Simulation summary

DFT-LDA predicts that the Co₂Sc₃Zr₂(001) surface in C2/m, #12 (22.3 Å thick) (remark: doubtful: it includes the strain energy of another functional's geometry) has a specific surface energy of 1.59 J/m2. r2SCAN+rVV10 predicts that Mg2NiO3 in P-3m1 has a maximum spin magnetic moment on a single atom of 1.666 μ_B. PET-OMAD-S (machine-learned potential) gives the neutral tellurium vacancy (next to 1 La and 5 Y) in LaTe₄Y₃ in Cmmm, #65 (supercell size: 48 atoms, reference: pure elements) a formation energy E_f of 3.17 eV. DFT-LDA gives Ge substituting for B in LiBC4N4 in P-43m (1 in 4) a total spin moment per cell of 0.999 μ_B and a maximum spin magnetic moment on a single atom of 0.053 μ_B. MACE-MPA-0 (machine-learned potential) gives a neutral Ti vacancy in TiAl2 in I4/mmm (27-atom cell, Ti-rich) (remark: doubtful: it relaxed to a cell whose proportions differ from the given one's by over 8%) a formation energy E_f of 1.59 eV. GGA-PBEsol gives the antiperovskite GeOSr₃(001) surface in Pnma, #62 (14.1 Å thick) a geometric slab thickness excluding atomic radii of 13.16 Å and a separation of the closest pair of atoms of 2.418 Å. rVV10 predicts that the neutral sulfur vacancy (next to 2 Mo and 1 V) in Mo₃S₄Te₄V in Imm2, #44 (supercell size: 24 atoms, reference: pure elements) (remark: doubtful: it relaxed to a cell whose proportions differ from the given one's by over 8%) has a formation energy E_f of 2.65 eV. r²SCAN predicts that a neutral S vacancy (next to 3 S and 4 Zr) in HfZr2S6 in P-3m1 (36-atom cell, from the pure elements) has a formation energy E_f of -0.26 eV.